HCO adsorbate on Rh(211) with an existing adlayer of 1.7 C5H4Me per nm², slab area 1.78 × 10⁻¹⁴ cm² per cell
functional: rev-vdW-DF2
remark: this method missed its lab check on clean surfaces; the layer rearranges into a lower form than its reference
E$_{form}$ (ref. CH$_4$(g), H$_2$O(g), H$_2$(g)): 0.99 eV

the reaction Al(C2H5)F* → Al(C2H5)* + F* on RuAl(110)
functional: non-spin-polarized r2SCAN+rVV10//rev-vdW-DF2
remark: the same calculation in rev-vdW-DF2 missed its lab check; these minima needn't be the lowest
E$_a$,fwd (from the adjacent pre-TS minimum): 0.341 eV
transition-state energy relative to the local minimum just after it on the reaction path: 0.032 eV